Calculated properties

monoclinic polymorph of Hf0.5Zr0.5O2 (space group P21/c), epitaxial constraint: polar phase (101), biaxial strain -2%, orientation of lowest energy for this phase, 1 SQS, Hf16Zr16O64 by r²SCAN+rVV10 (remark: the monoclinic phase is strongly distorted) -> mean Bader charge of O -1.35 e